DFT results

A substitutional barium impurity at the strontium site ($\mathrm{Ba_{Sr}}$) (next to 1 Au and 2 Pd) in AuPd$_5$Sr$_8$ (No. 82) (1-in-16 replacement) was studied in GAM, where its DOS within ~0.4 eV of E$_F$ equals 0.506 states/eV per atom.